DFT results

trigonal Ba<sub>3</sub>Sc<sub>2</sub>WO<sub>9</sub> (P-3m1), neutral vacant Ba site (site 1 of 2), supercell of 30 atoms / r2SCAN+D3(BJ)-ATM / computed widest gap in the density of states around E<sub>F</sub>: 2.204 eV / computed energy gap between occupied and unoccupied states: 0.000 eV
orthorhombic ordered Ta<sub>0.6</sub>Nb<sub>0.4</sub>C (Immm), (010) facet, 8.9 Å thick layer / BEEF-vdW / D(E) averaged from about 0.2 eV below to about 0.2 eV above E<sub>F</sub>: 0.328 states/eV per atom
tetragonal ordered Ga<sub>0.625</sub>Al<sub>0.375</sub>As (P-4m2), Zn-on-Ga substitution (site 2 of 2), 1-in-20 replacement / DFT (PBEsol) / computed widest gap in the density of states around E<sub>F</sub>: 0.877 eV / computed energy gap between occupied and unoccupied states: 0.000 eV
rhombohedral Zr<sub>6</sub>AlO (R-3), (11-20) facet, 4.2 Å thick layer / HSE06 hybrid DFT (remark: doubtful: it includes the strain energy of another functional's geometry) / surface energy per unit area: 2.01 J/m^2